Compound  Space group  Case  Functional  Result
YGa5Al2O12  #146  -  GFN1-xTB (tight binding)  average volume per atom 10 Å³/atom
Ba2ZrSnO6  Fm-3m  +1.2% shear strain between [001] and [110]  r2SCAN  frequency of the lowest Γ-point optical mode (negative values denote imaginary frequencies) 78.10 cm^-1; ⟨ε_∞⟩ 4.275; static refractive index n(0) averaged over directions 2.068
HfPtS4  #10  -  MACE-MPA-0+D3(BJ) (machine-learned potential)  average volume per atom 20 Å³/atom
MgZnO2  P3m1  -1% uniaxial strain along [0001]  rigid-ion Morse (force field)  average volume per atom 12 Å³/atom